DFT results

[r2SCAN ΔSCF on r2SCAN+rVV10 geometries] aminated monoclinic HfO2(001), with 3.8 bridging NH2 and 3.8 bridging OH per nm², surface Hf atom (bonded to 5 O and N, and to N of the adsorbate; 1.2 Å below the adsorbate-free surface's top heavy atom) beside intact adsorbed N2H4, coverage 0.95 per nm² (remark: its lab check passed, but had no case like this; the surface is metastable, as it has a lower form; less sure for a transition metal in a compound): core-level Hf 4f7/2 binding-energy shift (relative to the substrate's own line) = -0.19 eV, initial-state part of the Hf 4f7/2 shift (relative to the substrate's own line) = -0.33 eV, final-state (screening) part of the Hf 4f7/2 shift (relative to the substrate's own line) = 0.14 eV